DFT results

According to r2SCAN, the Ru-Rh-Pt compound Ru4RhPt (C2/m, No. 12) has an intensity reflection coefficient at 450 nm of 78 %, an intensity reflection coefficient at 550 nm of 78 %, an intensity reflection coefficient at 633 nm of 78 % and an intensity reflection coefficient at 650 nm of 78 %.

At the r2SCAN level, the Pr-Ga compound Pr9Ga4 (I4/m, No. 87) shows an intensity reflection coefficient at 450 nm of 56 %, an intensity reflection coefficient at 550 nm of 56 %, an intensity reflection coefficient at 633 nm of 57 % and an intensity reflection coefficient at 650 nm of 58 %.

At the r2SCAN+U level, YCu3O4 (Pm-3n) shows an intensity reflection coefficient at 450 nm of 20 %, an intensity reflection coefficient at 550 nm of 15 %, an intensity reflection coefficient at 633 nm of 10 % and an intensity reflection coefficient at 650 nm of 10 %.

At the r2SCAN+rVV10 level, orthorhombic CuTe shows an intensity reflection coefficient at 450 nm of 28 %, an intensity reflection coefficient at 550 nm of 37 %, an intensity reflection coefficient at 633 nm of 50 % and an intensity reflection coefficient at 650 nm of 51 %.

According to r2SCAN, the Mg-Pt-Ag compound MgPtAg (C2/m, No. 12) has an intensity reflection coefficient at 450 nm of 55 %, an intensity reflection coefficient at 550 nm of 65 %, an intensity reflection coefficient at 633 nm of 67 % and an intensity reflection coefficient at 650 nm of 67 %.

At the r2SCAN level, Th7Os3 (P63mc) shows an intensity reflection coefficient at 450 nm of 59 %, an intensity reflection coefficient at 550 nm of 63 %, an intensity reflection coefficient at 633 nm of 65 % and an intensity reflection coefficient at 650 nm of 66 %.

At the r2SCAN level, MnPt6Zn (P4/mmm) shows an intensity reflection coefficient at 450 nm of 68 %, an intensity reflection coefficient at 550 nm of 58 %, an intensity reflection coefficient at 633 nm of 60 % and an intensity reflection coefficient at 650 nm of 61 %.

According to r2SCAN, the Y-Pd-Au compound Y2PdAu (P4/mmm, No. 123) has an intensity reflection coefficient at 450 nm of 28 %, an intensity reflection coefficient at 550 nm of 36 %, an intensity reflection coefficient at 633 nm of 58 % and an intensity reflection coefficient at 650 nm of 63 %.

At the r2SCAN level, tantalum vanadium germanide (TaVGe) (P4/nmm, No. 129) shows an intensity reflection coefficient at 450 nm of 52 %, an intensity reflection coefficient at 550 nm of 56 %, an intensity reflection coefficient at 633 nm of 55 % and an intensity reflection coefficient at 650 nm of 55 %.

At the r2SCAN level, lanthanum copper germanide (La3Cu4Ge2) (C2/m, No. 12) shows an intensity reflection coefficient at 450 nm of 41 %, an intensity reflection coefficient at 550 nm of 45 %, an intensity reflection coefficient at 633 nm of 52 % and an intensity reflection coefficient at 650 nm of 53 %.

According to r2SCAN, FeCoIr2Be2Si2 (P-4m2) has an intensity reflection coefficient at 450 nm of 43 %, an intensity reflection coefficient at 550 nm of 45 %, an intensity reflection coefficient at 633 nm of 46 % and an intensity reflection coefficient at 650 nm of 46 %.

At the r2SCAN level, the Co-Ni compound Co2Ni3 (I4/mmm, No. 139) shows an intensity reflection coefficient at 450 nm of 66 %, an intensity reflection coefficient at 550 nm of 64 %, an intensity reflection coefficient at 633 nm of 65 % and an intensity reflection coefficient at 650 nm of 65 %.